First-principles data

| Crystal | Symmetry | Method | Remark | ΔE_mix vs. Pmmm RbKPdBr4 and Pmmm RbKPdCl4 [meV atom⁻¹] |
|---|---|---|---|---|
| RbKPdBrCl3 | Pm | MS2 | doubtful: it includes the strain energy of another functional's geometry | 0.819 |
| RbKPdBr3Cl | Pm | MS2 | doubtful: it includes the strain energy of another functional's geometry | 0.916 |